Task: estimate the LDA on rescaled PBEsol geometries result for the open step along [11-2] on the N-terminated (111) surface of titanium nitride (Fm-3m) (from the stepped (153) surface with 4.5 Å wide terraces, unreconstructed steps one layer high, edge termination most favoured by PBEsol at the middle of the chemical potential range, with 3-coordinate N as its most undercoordinated atom, 1 N missing per step period compared with the crystal and its terraces) (remark: such dipoles came out smaller than the few measured ones).
Answer: step-edge dipole p_step per unit cell along the step (positive if the work function drops) 2.179 D